Within PBEsol-1/2, beta-Ga₂Se₃ in Cc, #9 is found to have a PBEsol-1/2 band gap of 1.96 eV. As measured, it has a band gap of 1.98 eV (β, 300 K, indirect, optical absorption).